Simulation summary

half-Heusler TiCoAs (F-43m) was studied in DFT-HSE06, where its longitudinal speed of sound in a polycrystal equals 6.803 km/s, its transverse speed of sound in a polycrystal equals 3.846 km/s and its elastic Debye temperature equals 527.5 K.
Within HSE12s, the (110) surface of Co5CuGa4 (P4/mmm) (6.0 Å film) (remark: doubtful: it includes the strain energy of another functional's geometry) is found to have a surface energy of 0.31 J/m².
A (0001)-oriented film of Pt₃Zn₂ (approx. thickness: 11 Å, orientation: {111} (parent cubic basis), substitution: Ni for outermost Pt) was studied in SCAN+rVV10, where its density of states within about 0.2 eV of the Fermi level equals 0.694 states/eV per atom.
A neutral Cd-on-Mg antisite in MgCd2SnO4 (Amm2) (32-atom cell, from the pure elements) was studied in rVV10 (remark: doubtful: a label or description may not fit the structure that was computed), where its formation energy equals 3.34 eV.
Within HISS, tetragonal BaPd₂SbSn (P4/nmm) is found to have a density of states within about 0.4 eV of the Fermi level of 0.407 states/eV per atom.
An I_Se center (site 3 of 3) in hexagonal Mo₃NbS₂Se₆ (P6̄m2) (1 in every 18 substituted) was studied in DFT-r2SCAN (remark: doubtful: it includes the strain energy of another functional's geometry), where its substitution energy equals 1.75 eV.
Within r2SCAN-L, the (001) orthorhombic GaH₂K surface (Cmcm) (9.0 Å thick) (remark: doubtful: it includes the strain energy of another functional's geometry) is found to have a surface energy of 0.54 J/m².
Within DFT (LDA), trigonal S₃Sc₂ (P3̄m1) (remark: doubtful: it includes the strain energy of another functional's geometry) is found to have a formation energy of -2.00 eV per atom. In the lab, S3Sc2 (Fddd) shows a formation enthalpy of -1171.5 kJ/mol, or -2.4284 eV/atom (298 K).